DFT results

Crystal	Space group	Case	Functional	Remark	Result
cubic CNdRh3	Pm-3m	+1.5% biaxial strain in the (001) plane	PBEsol	-	ρ 10.48 g/cm^3; mean nearest-neighbour (NN) spacing 2.259 Å; smallest first-neighbour distance of neodymium 2.951 Å; maximum first-shell Nd–neighbour separation r_max 2.993 Å; relative change in the (001) interplanar spacing -1.417 %
tetragonal Cs2O8RbTa	I-42m	+3% biaxial strain in the (001) plane	LDA	doubtful	hole conductivity effective mass (directional harmonic mean) 5.064 m_0